First-principles data

Zn2Hg3S2Te3 (Cm) / DFT-PBEsol / energy of formation -0.29 eV/atom